First-principles data

[DFT-LDA] trigonal ordered Sn₀.₅Ge₀.₅O₂ (No. 150), P = 0.5 GPa: calculated electronic band gap = 2.28 eV
[HSE06@PBE] Ba3BPO3 (P63/mmc), +2% biaxial strain in the (0001) plane: calculated electronic band gap = 2.10 eV
[PBE0] rhombohedral Zn₃Be₂S₄Se (No. 160): calculated electronic band gap = 4.67 eV
[GLLB-SC] monoclinic AlGa₃P₃As (No. 8), +2.4% biaxial strain in (001), no Poisson relaxation: calculated electronic band gap = 2.01 eV